Q: What does r2SCAN meta-GGA give for K2CaGe2Te2O12 (R-3, No. 148)?
A: The electric field gradient V_zz at the K site is -3.92 10²¹ V/m², the η_Q(K) is 0.00, the ³⁹K NQR frequency is 2.86 MHz and the ³⁹K quadrupole coupling constant C_Q is 5.71 MHz.